Formula  Case  Theory  Remark  Te 3d BE shift referenced to the tellurium-on-silicon defect with charge +2 [eV]
diamond cubic Si  Sb–Te defect pair (Sb_Si–Te_Si), charge +1, atom: Te with 6 Si at 2.54 to 3.20 Å and 1 Sb at 3.27 Å, part of the defect  PBEsol ΔSCF on r2SCAN geometries  such values missed their lab check, which had only other elements; one k-point can split like atoms by about 0.3 eV  -1.18